formula; symmetry; experiment; functional; E_form [eV/atom]
monoclinic Sr2(O2)F2; C2/m, monoclinic; -; r2SCAN+rVV10; -3.20
Rb2GeS3; C2/m; -; r2SCAN+rVV10; -1.12
tetragonal YMn8Ga4; I-4m2, tetragonal; -; DFT-r2SCAN; -0.18
tetragonal BaAl2Te4; P4/nbm, tetragonal; -; DFT-r2SCAN; -1.08
orthorhombic Sr2IrO5; Pna21, orthorhombic; -; r2SCAN+rVV10; -2.13
hexagonal MoP; -; -; DFT-r2SCAN; -0.71
monoclinic CuP2; P21/c, monoclinic; formation enthalpy -121 kJ/mol (298.15 K); DFT-r2SCAN; -0.17
CuAl2-type Cr2B; -; -; DFT-r2SCAN; -0.22
Ga4TeSe3; P63mc; -; r2SCAN+rVV10; -0.58
fluorite-type PtSn2; -; -; r2SCAN+rVV10; -0.45
orthorhombic Ca6Au5; Immm, orthorhombic; -; DFT-r2SCAN; -0.75
hexagonal Ni2Ge; P63/mmc, hexagonal; Ni2Ge (Pnma): formation enthalpy -111 kJ/mol, or -0.383 eV/atom; DFT-r2SCAN; -0.23